Calculated properties

Formula	Space group	Case	Method	Remark	Result
SrRhF6	P-1	(10-1) surface, ending in F over F, F and SrRh	r²SCAN	-	filled surface states above valence top 0.31 eV; tensile surface stress averaged over directions 1.1 N/m
Ba3Fe2PtO9	P6_3mc	(10-10)-oriented surface, top layer half a layer of Ba2Fe2, then O	r²SCAN	-	filled surface states above valence top 0.49 eV; tensile surface stress averaged over directions 0.0 N/m
Pd(AsF6)2	P-1	(01-2) surface, ending in 2 F over 4 F	r2SCAN+rVV10	-	filled surface states above valence top 0.17 eV; tensile surface stress averaged over directions 0.1 N/m
NaCl-type barium telluride	-	(110)-oriented surface, top layer BaTe, then BaTe	r2SCAN+rVV10	-	filled surface states above valence top 0.49 eV; tensile surface stress averaged over directions 0.4 N/m
Cs2TeO4	Pnma	(001) surface, ending in O over CsTeO	r²SCAN	-	filled surface states above valence top 0.57 eV; tensile surface stress averaged over directions -0.1 N/m
LaPdSbO6	P-31c	(10-10) surface, ending in half a plane of La2O4 over PdSb	r²SCAN	-	filled surface states above valence top 0.56 eV; empty surface states below conduction bottom 0.73 eV; tensile surface stress averaged over directions -0.1 N/m
Na2TmWO4(PO4)	Ibca	(001)-oriented surface, top layer 2 O, then W	r²SCAN	4f levels left out	filled surface states above valence top 0.14 eV; tensile surface stress averaged over directions 0.1 N/m
magnesium indium oxide	P4_122	(210)-oriented surface, top layer half a layer of Mg2O4, then MgIn3O4	r²SCAN	-	filled surface states above valence top 0.65 eV; tensile surface stress averaged over directions 0.7 N/m
TiSn7O16	Immm	(010)-oriented surface, top layer 4 O, then TiSn7O8	r²SCAN	-	filled surface states above valence top 0.42 eV; empty surface states below conduction bottom 0.20 eV; tensile surface stress averaged over directions 0.7 N/m
ordered Hf0.875Ti0.125O2	P-1	(111)-oriented surface, top layer 4 O, then 4 O and 4 O	r²SCAN	-	filled surface states above valence top 0.35 eV; empty surface states below conduction bottom 0.11 eV; tensile surface stress averaged over directions 3.3 N/m
Cs2CuF6	I4/mmm	(112)-oriented surface, top layer 2 F, then Cs2CuF2	r²SCAN	-	filled surface states above valence top 0.24 eV; tensile surface stress averaged over directions 0.1 N/m
CsYMo2O8	P2/c	(10-1)-oriented surface, top layer half a layer of O, then O	r²SCAN	-	filled surface states above valence top 0.18 eV; tensile surface stress averaged over directions 0.3 N/m
SrNdCuS3	Pnma	(101)-oriented surface, top layer Cu, then S and S	r²SCAN	4f levels left out	filled surface states above valence top 0.92 eV; tensile surface stress averaged over directions 0.2 N/m
sodium bis(oxalato)borate	Cmcm	(101)-oriented surface, top layer 2 O, then 2 O and 2 C	r²SCAN	-	filled surface states above valence top 0.13 eV; tensile surface stress averaged over directions 0.3 N/m
Ag2CdSiTe2Se2	C2	(001) surface, ending in half a plane of Cd over Te	r2SCAN+rVV10	-	filled surface states above valence top 0.11 eV; tensile surface stress averaged over directions 0.2 N/m
LiTa3O8	C2/c	(22-1) surface, ending in O over O, 2 O, O, O and LiTa3	r²SCAN	-	filled surface states above valence top 0.44 eV; tensile surface stress averaged over directions 1.2 N/m
LiGe2N3	Cmc21	(100) surface, ending in N over Ge	r²SCAN	-	filled surface states above valence top 0.21 eV; empty surface states below conduction bottom 0.34 eV; tensile surface stress averaged over directions -1.7 N/m
LiSr3IrO6	C2/c	(010) surface, ending in 2 Sr over 2 O	r²SCAN	-	filled surface states above valence top 0.11 eV; tensile surface stress averaged over directions 0.6 N/m
DyMoO4Cl	C2/m	(110)-oriented surface, top layer Cl, then O	r²SCAN	4f levels left out	filled surface states above valence top 0.25 eV; tensile surface stress averaged over directions 0.2 N/m
cubic scandium oxide	-	(111)-oriented surface, top layer 3 O, then 3 O and 3 O	r²SCAN	-	filled surface states above valence top 0.37 eV; tensile surface stress averaged over directions 1.5 N/m
SrCu2O3	Cmmm	(101)-oriented surface, top layer SrCu2O3, then SrCu2O3	r²SCAN	-	filled surface states above valence top 0.14 eV; empty surface states below conduction bottom 0.52 eV; tensile surface stress averaged over directions 0.9 N/m
Ba2CrO4	Pnma	(100)-oriented surface, top layer O (out of BaO), then Ba (out of BaO) and Ba	r2SCAN+U	-	filled surface states above valence top 0.30 eV; tensile surface stress averaged over directions 0.3 N/m
ordered Sr0.5Ca0.5O	R-3m	(10-17)-oriented surface, top layer half a layer of Ca, then O	r²SCAN	-	filled surface states above valence top 0.15 eV; empty surface states below conduction bottom 1.06 eV; tensile surface stress averaged over directions 0.5 N/m
GaAl7O12	R-3	(10-11) surface, ending in 4 O over GaAl3	r²SCAN	-	filled surface states above valence top 0.67 eV; empty surface states below conduction bottom 1.33 eV; tensile surface stress averaged over directions 0.9 N/m
CaZrTeO6	P-31c	(10-12)-oriented surface, top layer O, then O, O and O	r²SCAN	-	filled surface states above valence top 0.65 eV; empty surface states below conduction bottom 0.58 eV; tensile surface stress averaged over directions 0.8 N/m
orthorhombic LaScO3	Pnma	(100) surface, ending in 2 O over LaO	r²SCAN	-	filled surface states above valence top 0.39 eV; tensile surface stress averaged over directions 0.8 N/m
Al4TiO8	C2/m	(71-1)-oriented surface, top layer AlO2 (out of Al4TiO8), then Al3TiO6 (out of Al4TiO8) and Al4TiO8	r²SCAN	-	filled surface states above valence top 1.10 eV; tensile surface stress averaged over directions -0.2 N/m
ordered Hf0.5Ti0.5O2	I4_1/a	(112)-oriented surface, top layer O, then 2 O	r²SCAN	-	filled surface states above valence top 0.24 eV; tensile surface stress averaged over directions 5.6 N/m
Sr2FeTaO6	P2_1/c	(10-1)-oriented surface, top layer 2 O, then O	r2SCAN+U	-	filled surface states above valence top 0.59 eV; tensile surface stress averaged over directions 0.8 N/m
YMgInTe3	Cmcm	(011)-oriented surface, top layer Mg, then Te	r2SCAN+rVV10	-	filled surface states above valence top 0.11 eV; tensile surface stress averaged over directions 0.2 N/m
NaCrF6	Pnma	(101)-oriented surface, top layer 2 F (out of 3 F), then F, F (out of 3 F) and Cr	r2SCAN+U	-	filled surface states above valence top 0.40 eV; tensile surface stress averaged over directions 0.2 N/m
K3Zr(SO4)F5·H2O	P2_1/c	(011)-oriented surface, top layer H, then K2F2 (out of K2O2F3), F (out of FH), O, half a layer of Zr2H2, F, K, H (out of FH), O2F (out of K2O2F3), FH and O	r²SCAN	-	filled surface states above valence top 0.33 eV; tensile surface stress averaged over directions 0.1 N/m